Simulation summary

rev-vdW-DF2//r2SCAN+rVV10 gives the reaction OH* + PhCOOH → C7H5O2* + H2O (PhCOOH = benzoic acid) on methylated amorphous SiO2 (a model of SiOCH), with 2.8 Si-CH3 and 1.4 OH per nm² (1.45 nm² cell) (remark: r2SCAN+rVV10 missed its lab check on barriers; one patch of a glass that a learned potential made; the slab may have a lower form) a transition-state energy relative to the adsorbed state of 1.03 eV and an apparent barrier (transition state vs. separated reactants) of 0.22 eV.

rev-vdW-DF2//r2SCAN+rVV10 predicts that the reaction GeH4(g) + H* → GeH3* + H2(g) (exchange with a surface group; the molecule's Ge atom gives one of its own H atoms to the leaving group, and takes the surface's) at a surface Si atom on H-terminated Si(001)-(2×1) under +1.5% in-plane strain (2.44 nm² cell) (remark: not checked against measurements; a lower path may exist) has a forward reaction barrier from the adsorbed state of 2.00 eV, an apparent activation energy (TS relative to the separated reactants) of 1.79 eV, a backward barrier from the adsorbed products of 2.18 eV and a max(E_j − E_i) over all states i and later states j of the reaction path, including the desorbed state of 2.00 eV.

RPBE//r2SCAN+rVV10 gives the etch step (*N)2(*NH)Si(OH) + HF(g) + H2O(g) → (*N)2(*NH)SiF + H2O(g) + H2O(g) (HF replacing OH, with H2O as the proton's relay) on β-Si₃N₄(0001) with a mixed termination of 6.0 NH₂ nm⁻² and 6.0 NH nm⁻² (1.50 nm² cell) (remark: r2SCAN+rVV10 missed its lab check on barriers; a higher saddle may lie on the way) a ΔE‡ relative to the adsorbed reactants of 2.01 eV, an E(TS) − E(separated reactants) of 1.29 eV and a backward barrier from the surface-bound products of 1.90 eV.

ωB97M-V//r2SCAN+rVV10 predicts that the reaction Si3H8(g) + H* → Si2H5* + SiH4(g) (exchange with a surface group; the molecule's Si atom gives one of its own H atoms to the leaving group, and takes the surface's) at a surface Ge atom next to Si on H-covered Si(001)-2×1 (2.36 nm² cell) (remark: not checked against measurements) has a forward reaction barrier from the adsorbed state of 1.83 eV, an apparent activation energy (TS relative to the separated reactants) of 1.22 eV, a backward barrier from the adsorbed products of 2.13 eV and a max(E_j − E_i) over all states i and later states j of the reaction path, including the desorbed state of 1.83 eV.

r2SCAN+rVV10 gives the reaction SiH2Cl2(g) → SiH2Cl* + Cl* (dissociative adsorption; SiH2Cl goes to the C atom and Cl to the Si atom) at two bonded surface atoms (bare Si and bare C) on 4H-polytype SiC(112̄0) otherwise covered by H (1.07 nm² cell) (remark: this method missed its lab check on barriers; no saddle was found; the barrier from the intact adsorbed state is unknown) an activation barrier from the start of the path of 0.00 eV.

rev-vdW-DF2//r2SCAN+rVV10 gives the reaction C6H5S* + H* → PhSH at a full inhibitor layer of benzenethiol (bound by PhSH + OH* → C6H5S* + H2O; 2.7 per nm²) on a-Al₂O₃ with an OH site density of 7.2 sites/nm² (1.11 nm² cell) (remark: r2SCAN+rVV10 missed its lab check on layers' densities and losses; one patch of a glass that a learned potential made; the reference surface relaxed to a lower form; the slab has a lower form) an activation energy E_a of 0.26 eV and a reaction energy excluding product desorption of -0.17 eV.

RPBE//r2SCAN+rVV10 gives the reaction N-H* + SiMe3(NMe2) → N-SiMe3* + HNMe2 (first ligand exchange) on aminated monoclinic HfO2(001), with 3.8 bridging NH2 and 3.8 bridging OH per nm² (1.06 nm² cell) (remark: r2SCAN+rVV10 missed its lab check on barriers) a forward reaction barrier from the adsorbed state of 1.95 eV, an apparent activation energy (TS relative to the separated reactants) of 2.32 eV, a backward barrier from the adsorbed products of 1.69 eV and a max(E_j − E_i) over all states i and later states j of the reaction path, including the desorbed state of 2.32 eV.